With r2SCAN+rVV10 with HSE06 band edges, we obtain for P63/mmc Ru(10-10) on I41/a BaWO4(001), fit 2 (remark: this method failed a lab check: a barrier's change between two metals on one substrate) an n-type Schottky barrier of 1.92 eV and a p-type Schottky barrier of 4.30 eV.

Calculations on Fm-3m TaC(100) on Fm-3m CaO(100) with r2SCAN+rVV10 with HSE06 band edges (remark: this method failed a lab check: a barrier's change between two metals on one substrate) yield an n-type Schottky barrier of 1.56 eV and a p-type Schottky barrier of 3.75 eV.

Calculations on the interface between Ir(001) and MgGa2O4(001) with r2SCAN+rVV10 with HSE06 band edges yield an n-type Schottky barrier of 1.79 eV.

Calculations on InF3(0001) contacted by Ti6O(0001) with r2SCAN+rVV10 with HSE06 band edges (remark: this method failed a lab check: a barrier's change between two metals on one substrate) yield an n-type Schottky barrier of 0.957 eV and a p-type Schottky barrier of 5.48 eV.